DFT results

Ta2BaKO6 (space group I4/mmm)
functional: r2SCAN+D3(BJ)
DOS near E_F (about ±0.4 eV): 0.172 states/eV per atom

Sc6AsS5 (space group C2/m)
functional: HSE06
ΔE_f: -2.0 eV/atom

ordered AlP0.6Sb0.4 (space group Imm2)
functional: HISS
calculated band gap E_g: 1.6 eV

NiSrAs2 (space group Cmcm)
functional: MACE-MPA-0 (machine-learned potential)
ΔE_f: -0.7 eV/atom

PdV5 (space group C2/m), (100) surface, film 4.4 angstroms in thickness
functional: PBEsol
calculated band gap E_g: 0.0 eV

ordered PuAs0.25P0.75 (space group Pm-3m)
functional: PBEsol
mass density: 10.68 g cm⁻³
average nearest-neighbor distance: 2.812 Å
cell length a: 5.625 Å
average bond length from As to its 6 closest atoms: 2.812 Å
average bond length from P to its 6 closest atoms: 2.812 Å

4Hc-tantalum diselenide, I substituting for Se (site 2 of 4), 1 of 24 replaced
functional: OFR2
DOS near E_F (about ±0.4 eV): 0.648 states/eV per atom

AlGeP (space group P3m1), In substituting for Ge (next to 1 Al and 3 Ge), 1 in 8
functional: LDA
remark: doubtful: it includes the strain energy of another functional's geometry
substitutional energy: 1.1 eV

Sn5Ge2Si5 (space group P1)
functional: AM05
calculated energy gap between occupied and unoccupied states: 0.000 eV

Al2CuLiSe4 (space group I-42m)
functional: r2SCAN
calculated band gap E_g: 1.8 eV

MoNb2CN2 (space group P3m1), Pb substituting for Nb (next to 3 C and 3 N), 1 of 8 replaced
functional: r2SCAN-L
remark: doubtful: it includes the strain energy of another functional's geometry
substitutional energy: 6.4 eV

dimanganese boride (space group I4/mcm), S substituting for B, 1 of 8 replaced
functional: r2SCAN
DOS near E_F (about ±0.4 eV): 1.033 states/eV per atom

CaNiSi2, (11-20) film, about 8 Å thick (on the ordered crystal's own axes), with Ba for the outermost Ca
functional: SG4
DOS near E_F (about ±0.2 eV): 0.482 states/eV per atom

Ru4VHf5 (space group P4/mmm), (110) surface, film 6.8 angstroms in thickness
functional: r2SCAN
magnetization M: 0.3 μB/atom

LiCaAs, (001) film, about 8 Å thick, with Cd for the outermost Ca
functional: PBEsol+D3
ionization potential (IP): 4.0 eV

Sn2Ag8Mg (space group C2/m), (110) surface, film 11.8 angstroms in thickness
functional: BEEF-vdW
DOS near E_F (about ±0.2 eV): 0.351 states/eV per atom

GaBNP (space group P3m1), neutral B-on-Ga antisite, 36-atom cell
functional: LDA
calculated largest eigenvalue gap in the neighborhood of the Fermi level: 0.356 eV
calculated energy gap between occupied and unoccupied states: 0.356 eV

ZnLa2Ca (space group Immm)
functional: r2SCAN
DOS near E_F (about ±0.2 eV): 0.894 states/eV per atom
mean Fermi velocity ⟨v_F⟩: 3.367 10⁵ m/s

Al2Pd7Sr3 (space group C2/m), neutral Sr-site vacancy (16-fold site), 36-atom host supercell
functional: HSE06
DOS near E_F (about ±0.4 eV): 0.288 states/eV per atom

In4Ca2O7N (space group Cm), close dopant pair
functional: HSE06
calculated energy gap between occupied and unoccupied states: 1.481 eV

InTi3N (space group C2/m), (100) surface, film 17.7 angstroms in thickness
functional: r2SCAN
average nearest-neighbor distance: 2.216 Å
slab thickness d between the centres of the outermost atoms: 15.86 Å
separation of the closest pair of atoms: 1.987 Å

Hf2Au2In (space group P42/mnm)
functional: PBEsol
lowest zone-center optical phonon frequency (negative if imaginary): 55.71 cm-1

MoTa7 (space group Pmmm), Nb substituting for Ta (site 4 of 5), 1 of 28 replaced
functional: HSE06
DOS near E_F (about ±0.4 eV): 0.907 states/eV per atom

FeCoSi (space group P-62m)
functional: HSE06
DOS near E_F (about ±0.4 eV): 0.276 states/eV per atom
electron spin polarization in an energy window around E_F: -15.57 %
largest local spin magnetic moment μ_spin: 2.886 μ_B